Compound, Symmetry, Case, Method, Remark, Result
alpha-Al2O3, R-3c, "Co on Al's site, net spin 2 μB at charge 0 and 3 μB at charge -1, in a metastable form at charge 0", DFT-HSE06, a lower electronic state was found; such values missed their lab check, "relaxation energy (charge 0, from the geometry of charge -1) 1.32 eV; Huang Rhys factor (charge 0, from the geometry of charge -1) 19; effective phonon energy (charge 0, along the 0/-1 configuration coordinate) 59 meV; relaxation energy (charge -1, from the geometry of charge 0) 1.41 eV; Huang Rhys factor (charge -1, from the geometry of charge 0) 22; effective phonon energy (charge -1, along the 0/-1 configuration coordinate) 56 meV"
Br/Rh(100) with 10.5 Br atoms nm⁻² adsorbed on the originally clean surface, -, "reaction Br(g) → Br(surface), in-plane supercell area: 1.15 nm2", RPBE//r²SCAN+rVV10, "r2SCAN+rVV10 missed its lab check; a rebuilt layer, which a real surface needn't reach; r2SCAN+rVV10's magnetism here may be an artefact", mean reaction energy (from zero up to this coverage) -2.14 eV
amorphous SiO2 with 4.1 OH per nm², -, "band of the rock of CH3 bonded to C (mixed with the rock of CH2 bonded to C and O; the highest in wavenumber of 3 such; one mode per cell) at the reacting site after the step O-H* + SiMe3(OEt) → O-SiMe2(OEt)* + CH4, 1.5 nm² cell", r²SCAN+rVV10, "one small patch, and a learned potential made the glass; the product may have lower forms", share of the named motion in the band 40 %
wurtzite AlN, P63mc, "Li on Al's site next to Sc on Al's site, charge -1, spin 1/2, about Cs symmetry, nucleus: Sc with 5 N at 2.03 to 2.78 Å, part of the defect, 2.05 Å from the atom with the most spin", PBEsol on HSE06 geometries, transition-metal guests' couplings missed their lab check, isotropic ⁴⁵Sc hyperfine coupling a -14.6 MHz; axial ⁴⁵Sc hyperfine coupling b (A∥ = a + 2b) 3.86 MHz
Bi monomer at an A step (square microfacet) on Ir(111), -, -, transition-state theory on PBEsol with r²SCAN+rVV10's prefactor, the same calculation in r2SCAN+rVV10 missed its lab check on barriers, rate per path of hopping on the terrace (25 °C) 5.3e+07 s⁻¹; rate per path of hopping on the terrace (100 °C) 4.2e+08 s⁻¹; rate per path of hopping on the terrace (250 °C) 4.4e+09 s⁻¹; rate per path of hopping on the terrace (400 °C) 1.6e+10 s⁻¹
bulk CuO, P21/c, "etch reaction CuO(s) + 2 H(Me2amd)(g) → Cu(Me2amd)2(g) + H2O(g) (Me2amd = N,N'-dimethylacetamidinate)", HSE06-D3(BJ)//r²SCAN+rVV10, only r2SCAN+rVV10 has a lab check's verdict; r2SCAN+rVV10 distorts this crystal's cell, overall reaction energy per atom removed 1.08 eV
TaB₂ (tantalum diboride), #191, magnesium interstitial defect (Mgᵢ), DFT-r2SCAN, not checked against measurements; the ideal crystal is unstable in this method; it pushes an atom of B off its site, solution energy (against bulk Mg) 9.70 eV
amorphous In-Ga-Zn oxide (In:Ga:Zn = 5:1:3), -, "Zn atom (bonded to 4 O; 2.65 Å from the defect) at interstitial H (charge -1; as a hydroxyl; nearest metals Zn at 2.6 Å, In at 2.6 Å, Ga at 2.6 Å, Zn at 2.6 Å and Ga at 2.7 Å)", LAK on r²SCAN geometries, "such values missed their lab check; a learned potential made the glass; it may ionize in a larger cell; metals trap two of the electrons, and in HSE06 such forms are almost never as stable as charge +1; includes a lasting rearrangement of the glass", quadrupole coupling C_Q of ⁶⁷Zn 24.7 MHz
interface-adjacent H interstitial in the HfO₂/GaAs(110) heterostructure, -, "6.2 Å into the GaAs from interface 2, the lower (110) face of GaAs against HfO2, bonded to 1 As + 1 Ga at charge +1, bonded to 1 Ga at charge -1", DFT-HSE06, one site in one model; this method missed its lab check, isotropic As-75 hyperfine coupling of the atom with the most spin (charge state 0) 242.7 MHz
monoclinic hafnium(IV) oxide, -, "nickel interstitial defect (Niᵢ), net spin moment: 1 μB for charge -1, 0 μB for charge -2", DD-r²SCAN + one-dimensional multiphonon theory with HSE06 coupling, "one charge is never the lowest (negative U); a lower electronic state was found; one vibration describes it poorly; the carrier changes its orbital on the way; such values missed their lab check badly, and real capture can be far faster", direct multiphonon capture cross-section at 300 K (electron capture at charge -1) 1.1e-18 cm²
4H-carborundum, -, "carbon–aluminum defect pair (Cᵢ–Al_Si), 4H polytype, charge +1, on the Si site with 4 C at 1.89 to 1.90 Å and the C site with 4 Si at 1.89 Å, atom: C with 1 C at 1.25 Å, 1 Si at 1.81 Å and 1 Al at 2.04 Å, part of the defect", HSE06 ΔSCF on r²SCAN geometries, such values missed their lab check, core-level C 1s binding-energy shift (relative to the mean over C's sites in the perfect crystal) 2.26 eV
the aqueous cleavage of the Si-Ge bond of Si(GeH3)(OH)2-GeH3 (a cluster model of SiGe) by OH⁻, -, "no further explicit waters, etchant at 1 mol/L, associative path", ωB97M-V/SMD//B3LYP-D4, "this method missed its lab check; with so few waters the separated reactants lie too high, so the etchant seems too reactive", "Gibbs energy of the reactant complex relative to the separated reactants (25 °C) -55.1 kJ/mol; Gibbs energy of the first transition state relative to the separated reactants (Si-O forms and H transfer, 25 °C) -0.6 kJ/mol; Gibbs energy of the first intermediate relative to the separated reactants (adduct, 25 °C) -55.3 kJ/mol; Gibbs energy of the second intermediate relative to the separated reactants (with the bond broken and a new group on the center, 25 °C) -95.1 kJ/mol; Gibbs energy of the third transition state relative to the separated reactants (H transfer, 25 °C) -76.1 kJ/mol; Gibbs energy of the product complex relative to the separated reactants (25 °C) -138.9 kJ/mol"
"bond-breaking step CH₃CH₂I* → C₂H₅* + I* on chlorine-precovered ruthenium (0001), 5.9 Cl nm⁻²", -, periodic surface cell of 1.02 square nanometres, RPBE//rev-vdW-DF2, -, "activation barrier from the adsorbed reactant 1.30 eV; reverse activation barrier from the separately adsorbed products 1.78 eV; energy of the transition state less that on the clean surface, both relative to the gas 1.43 eV"
amorphous In-Ga-Zn oxide (In:Ga:Zn = 10:1:1), -, "O atom (bonded to 2 In, 1 Ga and 1 Zn at 1.87 to 2.55 Å), defect-free, quenched sample 7", r²SCAN with semicore states, such values missed their lab check; a learned potential made the glass, quadrupole coupling C_Q of ¹⁷O -1.63 MHz
cubic Y2O3, Ia-3, "Ca on Y's site next to Hf on Y's site, charge -1, spin 1/2, on the Y site with 6 O at a mean 2.28 Å and the Y site with 6 O at a mean 2.28 Å, about C1 symmetry, nucleus: Hf with 6 O at 2.06 to 2.20 Å, part of the defect, 3.53 Å from the atom with the most spin", DFT-HSE06, -, net spin on the atom (in its Voronoi cell) 0.004 electrons; net d spin on the atom (in its PAW sphere) 0.003 electrons
"V_O defect in amorphous In-Al-Zn oxide, In/Al/Zn = 3/1/2", -, site-averaged, HISS, "a learned potential made the glass; not checked against measurements; some of its traps are shallow in r2SCAN, and may ionise in a larger cell", "transition level below conduction band (+2/0) 0.04 eV; transition level below conduction band (+2/0, after any downhill hop at each charge) -0.16 eV; transition level below conduction band (+2/0, with both charges kept at one site) 0.25 eV"
m-zirconium(IV) oxide, -, "silicon–carbon defect pair (SiZr–CO), ground-state configuration in each charge state", DFT-r2SCAN, not checked against measurements, "relaxation volume (charge +3, Fermi level at the valence band top) -0.4 Å³; relaxation volume (charge +3, Fermi level at the conduction band bottom) -0.1 Å³"
N on Si's site with added H near the interface of nitrided SiO2 on 4H-SiC(11-20), -, 2.3 Å on the 4H-SiC side of interface 1, DFT-r2SCAN, one site in one model; the passivant doesn't stay bonded at the defect; includes a wider rearrangement of the stack; its depth differs with its charge; the same calculation in HSE06 missed its lab check, transition level above valence band of 4H-SiC (+2/0) 0.59 eV
the gas-phase ligand exchange VCl4 + Al(C2H5)3 → V(C2H5)Cl3 + Al(C2H5)2Cl, -, -, transition-state theory with Eckart tunneling on ωB97M-V//ωB97X-D3(BJ), "not checked against measurements; part of the path wasn't followed, so the barrier may be higher; overstated, as the saddle lies below the reactants", "log10 of the reaction probability per collision (100 °C, high-pressure limit) -3.3; log10 of the reaction probability per collision (200 °C, high-pressure limit) -3.8; log10 of the reaction probability per collision (300 °C, high-pressure limit) -4.2; log10 of the reaction probability per collision (400 °C, high-pressure limit) -4.4"
[Au(NO₃)₂]⁻ in aqueous solution, -, "linear, singlet, ligand bound by 2 O; ligand, in any protonation state: nitrate", ωB97M-V/SMD//B3LYP-D4 with 12 explicit outer waters, -, total intrinsic atomic orbital charge on the outer waters -0.18 e
Ge-Ge bond oxidation of GeH(OH)₂-GeH₃ (germanium cluster model) by H₂O₂ with NH₃ in aqueous solution, -, "microsolvated by 3 additional waters, 1 M etchant with its components preassociated, oxidation via a stepwise route", PBE0-D3(BJ)/SMD//B3LYP-D4, this method missed its lab check; ωB97M-V's barriers for Ge and SiGe are far above those from measured etch rates, "Gibbs energy barrier at 25 °C (largest rise from the reactants or any minimum reached first) 92.0 kJ/mol; log10 of the Eyring rate per bond in s⁻¹ (25 °C, 1 mol/L of preassociated etchant) -3.3"
aqueous-phase attack of H2O on the oxide of SiGe (modeled by the Ge(OH)₃-OSiH₃ cluster) with rupture of the Ge–O bond, -, "1 extra explicit H2O, pure water, associative mechanism", LC-ωPBE-D3(BJ)/SMD//B3LYP-D4, this method missed its lab check; the change with temperature is unreliable, "log10 of the Eyring rate per bond in s⁻¹ (80 °C, in pure water) -0.8; log10 of the Eyring rate per bond in s⁻¹ (160 °C, in pure water) 0.1"
zinc-blende GaAs, F-43m, "vanadium (V, which isn't a vacancy) on Ga's site, charge -1, spin 3/2, about C3v symmetry, nucleus: Ga with 4 As at 2.42 to 2.46 Å, 3.93 Å from the atom with the most spin, mean of 3 alike", PBEsol on HSE06 geometries, "rough, as it's sensitive to the k-mesh; the isotropic part lacks core polarization", isotropic ⁶⁹Ga hyperfine coupling a 18.8 MHz; axial ⁶⁹Ga hyperfine coupling b (A∥ = a + 2b) 0.44 MHz
otherwise clean Si0.25Ge0.75(001)-2×1, -, "band of the bend of SiH bonded to two Ge and Si (mixed with the bend of SiH bonded to three Ge; the higher in wavenumber of 2 such; one mode per cell) at the reacting site before the step H* + H* → H2(g) (at neighbouring atoms of two dimers in one row (Si-H and Si-H)), slab model with a cell area of 2.5 nm²", DFT-PBEsol, -, harmonic wavenumber 577 cm-1